Calculated properties

a 3-atom Nb cluster on α-cristobalite SiO2(101) with 2.4 OSiMe3 and 2.4 OH per nm², lowest form found, unreacted with the surface | rev-vdW-DF2 (remark: the same calculation in r2SCAN+rVV10 missed its lab check; may include a change of the surface itself; an atom lies within the surface; rests on an intact structure that is metastable against reacting with the surface; the program warned about an electronic state) | average binding energy per atom of the supported cluster, free-atom reference (positive = bound) 3.74 eV
6-atom Mn cluster on clean Si(100), p(2×2) asymmetric-dimer reconstruction, lowest-energy isomer identified, without surface reaction | r2SCAN+rVV10 (remark: this method missed its lab check; an atom lies within the surface; the flat form isn't level) | average binding energy per atom of the supported cluster, free-atom reference (positive = bound) 3.27 eV | ΔE of fission into supported clusters of size 3 and 3 0.76 eV